Computed values

Q: What does revPBE give for AgIn2Au [Cmmm]?
A: The calculated E_g is 0.00 eV.

Q: What does PET-OMAD-S (machine-learned potential) give for cubic rhenium trioxide [#221] (remark: without LO-TO splitting)?
A: The highest phonon wavenumber at q = 0 (without LO–TO splitting) is 710 cm^-1.

Q: What does PET-OMAD-S (machine-learned potential) give for NbGeC2 [#186] (at 6 GPa)?
A: The atomic volume is 12.7 Å³/atom.

Q: What does optB86b-vdW give for CdHgAsCl [#156] (at 0.5 GPa)?
A: The DOS within ~0.2 eV of E_F is 0.173 states/eV per atom.

Q: What does B3LYP give for SrMnBi2 [#119] (remark: doubtful: the step to a band edge, which was taken from another method's bands, may not hold here)?
A: The calculated E_g is 1.01 eV.

Task: estimate the DFT (LDA) result for MgSnAs2 [#160] (-3% uniaxial strain along [0001]) (remark: doubtful).
Answer: DOS within ~0.2 eV of E_F 0.092 states/eV per atom

Task: estimate the PBEsol+U result for Bi2FeScO6 [#123].
Answer: atomic volume 12.0 Å³/atom

Task: estimate the SevenNet-0 (machine-learned potential) result for MgZnNF [#187] (-3% biaxial strain in the (0001) plane, other dimensions held).
Answer: lowest optical phonon frequency at Γ (imaginary shown as negative) -57.79 cm^-1